{"formula": "adsorbed W monomer on N-modified Cu(100) (¼ ML N)", "xc": "r²SCAN+rVV10", "remark": "the added element's arrangement is assumed", "distance to the nearest N atom (at the easiest hop's saddle) [Å]": 1.74, "height above the clean surface's outermost atom (at the easiest hop's saddle) [Å]": 1.33, "Bader charge (at the easiest hop's saddle) [e]": 0.91, "magnitude of its Hirshfeld spin moment (at the easiest hop's saddle) [μB]": 1.80}
{"formula": "a single V adatom on bare GaN(10-10)", "xc": "r²SCAN+rVV10", "remark": "a lower site may have been missed; the adatom is metastable, as it's lower once it enters or rearranges the surface; functionals disagree on its spin", "distance to the nearest N atom (at its lowest site) [Å]": 1.97, "height above the clean surface's outermost atom (at its lowest site) [Å]": 1.39, "Bader charge (at its lowest site) [e]": 0.96, "magnitude of its Hirshfeld spin moment (at its lowest site) [μB]": 2.78}